First-principles data

Q: What does hybrid DFT (HSE06) give for Sr3Bi2O in Cmcm?
A: The calculated band gap is 0.00 eV.

Task: estimate the DFT (r2SCAN) result for Zr2GaBi2Sb in P-4m2, #115.
Answer: density ρ 9.24 g cm⁻³, decomposition energy ΔEd (compound minus competing phases) 48 meV atom⁻¹, cohesive energy of the solid 4.05 eV atom⁻¹ and D(EF) 0.36 per eV per atom